With PBEsol, we obtain for Mg₂Pd₃Sn₃ [P6₃/mcm] a cell volume per atom of 19.2 Å³ per atom. Calculations on the Br_O defect in Ge₂N₂O [Cmc2₁] (12.5% Br substitution) with r2SCAN yield a lattice parameter a of 9.585 Å, a b of 5.815 Å, a lattice parameter c of 5.161 Å, a mean dopant–neighbour distance over the 2 closest atoms of 2.463 Å and a change in average atomic volume of 4.203 %. With OFR2, we obtain for Hf₃Sc₃Au₈ [Amm2] a calculated E_gap of 0.00 eV. With BEEF-vdW, we obtain for the (110) surface of Zr5TaZn4 [P4/mmm] (4.7 Å film) a calculated E_gap of 0.00 eV. With HSE06, we obtain for the Oᵢ⁰ defect in Sr₃Ta₄O₁₂ [Im3̄] (38-atom simulation cell, with respect to the elemental phases) (remark: doubtful: it includes the strain energy of another functional's geometry) a formation enthalpy of -2.31 eV. With HISS, we obtain for the (11-20) surface of Nb4W2Mo3 [P-3m1] (4.5 Å film) a vacuum work function of 4.54 eV. Calculations on CaNi₂In₂(010) surface [C2/m] (6.0 Å thick film) with HSE12s yield a DOS within ~0.2 eV of EF of 0.436 states/eV per atom. Calculations on the Ta_Mo defect in TiWMo₂Co₁₂ [P6̄m2] (substituted fraction x = 1/6) with r2SCAN yield a DOS within ~0.4 eV of EF of 0.843 states/eV per atom. Calculations on the V_I⁰ defect (site 1 of 4) in CdI₃ [C2] (supercell of 32 atoms, under cadmium-rich conditions) with r2SCAN yield a formation enthalpy of 1.25 eV. With WC, we obtain for the Au_Ge defect in hafnium germanate [I4₁/a] (substituted fraction x = 1/4) (remark: doubtful: it includes the strain energy of another functional's geometry) a substitution energy of 7.07 eV. Calculations on Co₄NiPtAl₆ [C2/m] with vdW-DF2 yield a DOS within ~0.4 eV of EF of 0.439 states/eV per atom, a degree of spin polarisation around EF of 21.03 % and a largest on-site spin moment of 0.572 μB. With PBEsol, we obtain for a neutral Ta vacancy in TaPt [P4/nmm] (32-atom cell) a DOS within ~0.4 eV of EF of 0.565 states/eV per atom. Calculations on MnNi₄Si₄Ge₂ [C2] with HSE06 (remark: doubtful: it includes the strain energy of another functional's geometry) yield a heat of formation of -0.23 eV atom⁻¹. Calculations on 2H-aluminum monophosphide(112̄0) surface (11.6 Å thick film) with HSE06@PBE yield an IP of 6.21 eV. With HSE06, we obtain for the Mn_Cd defect (next to 1 S and 3 Te) in ordered Mg₀.₅Cd₀.₅S₀.₅Te₀.₅ [R3m] (substituted fraction x = 1/8) a calculated width of the largest electronic gap close to EF of 1.122 eV, a calculated electronic gap between occupied and empty levels of 1.122 eV, a net spin magnetic moment per cell of 5 μB and a largest on-site spin moment of 4.411 μB. With RPA@r2SCAN, we obtain for ordered K₀.₂₅Li₁.₇₅O [P4̄3m] (remark: doubtful: the cell and its end members may not have kept one structure) an excess enthalpy over a mechanical mixture of Fm3̄m Li₂O and Fm3̄m K₂O of 234.7 meV per atom. Calculations on Co₂AuCuSn₄(101̄0) surface [P3̄m1] (10.5 Å thick film) with HISS yield a DOS within ~0.2 eV of EF of 0.469 states/eV per atom. With HSE06, we obtain for the V_Ga⁰ defect (next to 1 In, 2 Se and 1 Te) in a sheet of In₂GaTeSe₂ (36-atom supercell) (remark: doubtful) an IP of 5.91 eV. Calculations on IrIn(100) surface [C2/m] (17.4 Å thick film) with LDA yield a calculated E_gap of 0.00 eV. Calculations on the (11-20) surface of Ca2Cu2PAs [P-6m2] (6.1 Å film) with HSE06 (remark: doubtful: it includes the strain energy of another functional's geometry) yield a surface energy σ of 1.12 J/m^2. Calculations on Hf₃Zr₃CN₃ [P1] with r2SCAN yield a lattice parameter a of 3.276 Å, a b of 5.590 Å and a lattice parameter c of 8.119 Å. With TASK, we obtain for a (110) film of FeSi (about 14 Å thick, with Os for the outermost Fe) a DOS within ~0.2 eV of EF of 0.291 states/eV per atom. With HISS+SOC, we obtain for Sc₃Au₂Al₂Zn₂ [Cm] a DOS within ~0.4 eV of EF of 0.329 states/eV per atom. With r2SCAN, we obtain for irarsite (IrAsS) [P2₁3] a heat of formation of -0.71 eV atom⁻¹.